Crystal; Functional; Remark; Result
SiBrCl adsorbed on Si-terminated ZrSi2(021) (axes c < a < b); optB88-vdW//rev-vdW-DF2; "the same calculation in rev-vdW-DF2 missed its lab check; some starts fell apart, so it may be short-lived"; E_form using HCl, SiH4, HBr and H2 gases as references -2.57 eV
AlH(N(CH3)3) on Al3Ta(110), Al termination; optB88-vdW//rev-vdW-DF2; the same calculation in rev-vdW-DF2 missed its lab check; ΔE_form (ref. Al(s), CH4(g), NH3(g), H2(g)) 1.75 eV